Simulation summary

C11H6ClO3P (P-1), at 1.5 GPa | HSE06+D3(BJ) | calculated electronic band gap: 3.17 eV
C20H8Cl4N2 (P21/c) | HSE06+D3(BJ) | calculated electronic band gap: 0.94 eV
Sn6SSeTe4 (Cm) | optB88-vdW | calculated electronic band gap: 0.20 eV
SnS2 (R-3m) | HSE06+D3 | calculated electronic band gap: 2.18 eV [experiment: SnS2 (hexagonal, P-3m1): band gap 2.3 eV]
Y4Co2Sn5 (C2/m), +1% (010) biaxial strain | DFT-HSE06 | calculated electronic band gap: 0.00 eV
Cs2NaSbO4 (I-4), at 2 GPa | DFT-HSE06 | calculated electronic band gap: 4.64 eV
Ta2Ni5Pd5 (Pmmm), uniaxial strain ∥ [010]: -1% | optB88-vdW | calculated electronic band gap: 0.00 eV
Hg2Cd3Te5 (R3m), on the lattice of Hg2Zn3Te5 | vdW-DF3-opt1 (remark: doubtful: the gap is so narrow that the bands may be crossed or inverted) | calculated electronic band gap: 0.09 eV